When ZrTaSiN (R3m) is calculated with r2SCAN, the formation energy per atom is -0.82 eV/atom.